DFT results

At the r²SCAN+U level, CuCoGaO$_4$ [Imma] shows a quadrupole coupling size (Co) of 33.6 MHz, a highest NQR line (Co) of 7.20 MHz, a field gradient Vzz (Ga) of -1.87 ×10²¹ V/m², a field gradient's asymmetry (Ga) of 0.09, a quadrupole coupling size (Ga) of 7.73 MHz and a highest NQR line (Ga) of 3.87 MHz.
According to r2SCAN meta-GGA, Sr19Ca [P4/mmm] has a nearest neighbours (Sr–Ca) of 4.20 Å and a nearest neighbours (Sr–Sr) of 4.20 Å.